Calculated properties

Compound, Symmetry, System, Theory, Remark, Result
CdZn3O4, P3m1, -, DFT-PBEsol, without LO-TO splitting, highest phonon wavenumber at q = 0 (without LO–TO splitting) 564 1/cm
Mn6SnGeC2, P4/mmm, -, DFT-PBE, -, lattice parameter along the a axis 3.847 Å; c lattice constant 7.699 Å; theoretical density 7.942 g/cm3; mean NN distance 2.077 Å; shortest center-to-vertex distance in the Sn coordination polyhedron 2.720 Å; maximum distance from Sn to its first-shell neighbors 2.789 Å
HfMoN2, P-6m2, at 5 GPa, DFT-PBEsol, -, D(E) averaged from about 0.2 eV below to about 0.2 eV above EF 0.288 states/eV per atom; mean magnitude of the group velocity on the Fermi surface 2.492 10⁵ m/s
TiGe, F-43m, -, PET-MAD-S 1.6 (machine-learned potential), -, average volume per atom 25 Å3/atom
Cd4ZnTe5, Imm2, -, PET-MAD-S 1.6 (machine-learned potential), -, average volume per atom 34 Å3/atom
Fe2GeSi, P21, at 1.5 GPa, DFT-PBE, -, average volume per atom 12 Å3/atom
LiAgCuSe2, C2/m, -, DFT (LDA), -, D(E) averaged from about 0.2 eV below to about 0.2 eV above EF 0.318 states/eV per atom
ZrNbCN, P4/mmm, "biaxial ε∥ = +3.6%, (001) plane", DFT-r2SCAN, -, D(E) averaged from about 0.2 eV below to about 0.2 eV above EF 0.365 states/eV per atom; mean magnitude of the group velocity on the Fermi surface 7.929 10⁵ m/s
CuPt-ordered InGaSb2, -, at 3 GPa, DFT-PBE, -, lattice parameter along the a axis 4.438 Å; c lattice constant 21.80 Å; theoretical density 5.735 g/cm3; mean NN distance 2.679 Å; shortest center-to-vertex distance in the Ga coordination polyhedron 2.635 Å; maximum distance from Ga to its first-shell neighbors 2.687 Å
GeSiO2S2, C2, under +1.5% shear between [010] and [100], revPBE+D3(BJ), -, computed direct band gap 2.350 eV
Ta3C2Si, P63/mmc, -, DFT-PBEsol, -, average volume per atom 13 Å3/atom
SnSi3O8, C2, -, DFT-PBE, -, Hill-averaged shear modulus GH 23.47 GPa; aggregate Young's modulus Y (VRH) 41.83 GPa; Hill-averaged Poisson ratio -0.109; longitudinal acoustic velocity (polycrystalline average) 3.909 km/s; transverse sound velocity vt of the polycrystalline aggregate 2.897 km/s